{"compound": "Ga2In3Sc3N8", "space_group": "P2/m", "system": "+2.4% biaxial (010) strain at constant perpendicular cell length", "method": "PET-OMat-S+D3(BJ) (machine-learned potential)", "strain-induced change in total energy [meV atom⁻¹]": 16.63, "average in-plane stress (σ_xx + σ_yy)/2 (tensile > 0) [GPa]": 9.229}
{"compound": "SnSb2Te4", "space_group": "R-3m", "system": "+2.4% biaxial strain in the (0001) plane, other dimensions held", "method": "BEEF-vdW", "strain-induced change in total energy [meV atom⁻¹]": 8.938, "average in-plane stress (σ_xx + σ_yy)/2 (tensile > 0) [GPa]": 1.619}